a free-standing (001) film of 6 cation layers cut from brookite (Pbca) TiO2, indexed on a 9.2 × 5.4 × 5.1 Å cell, with 1 H2O taken up on each face per 50 Å² cell by r2SCAN+rVV10 (remark: not checked against measurements; these methods wrongly put other TiO2 phases below rutile) → energy relative to bulk rutile (P42/mnm) and isolated H2O at 0 K 218.8 meV per cation, total energy of the uncleaved crystal relative to that of bulk rutile (space group P42/mnm) -15.8 meV per cation
a free-standing (110) film of 4 cation layers cut from rutile (P42/mnm) GeO2, 2×1 cell, with 4 H2O taken up on each face per 36 Å² cell by PBEsol on r2SCAN+rVV10 geometries (remark: not checked against measurements) → energy relative to bulk rutile (P42/mnm) and isolated H2O at 0 K -254.1 meV per cation